Computed values

Formula & Space group & Functional & Electron effective mass [m_e] \\
\hline
cubic perovskite lead metastannate & - & LDA & 0.24 \\
indium(I) iodide & Cmcm, No. 63 & r²SCAN+D3(BJ) & 0.25 \\